Compound & Space group & System & Method & Work function [eV] \\
\hline
VRh$_{2}$Ga & I4/mmm & (100)-oriented surface, 3.9 Å thick layer & r²SCAN & 4.57 \\
Ti$_{3}$MoAl$_{2}$ & P$\bar{3}$m1 & (10$\bar{1}$0)-oriented surface, 11.6 Å thick layer & r2SCAN+rVV10 & 4.05 \\
V$_{7}$Sn & I4/mmm & (100)-oriented surface, 8.5 Å thick layer & GGA-PBEsol & 4.62 \\
YRhNiB$_{2}$C & I$\bar{4}$m2 & (100)-oriented surface, 7.2 Å thick layer & DFT-LDA & 4.46 \\
MgZrNi$_{2}$ & - & thin film exposing the (010) face, with a thickness of about 10 Å, orientation given in the ordered crystal's own axes & HSE & 3.76 \\
La$_{6}$GeTe$_{5}$ & C2/m & (010)-oriented surface, 20.2 Å thick layer & HSE03 & 2.80 \\
ordered Zr$_{0.5}$Ti$_{0.5}$Si & Pmn2$_{1}$ & (100)-oriented surface, 7.4 Å thick layer & DFT-LDA & 4.00 \\
YScInAl & F$\bar{4}$3m & (110)-oriented surface, 12.5 Å thick layer & GGA-PBEsol & 3.71 \\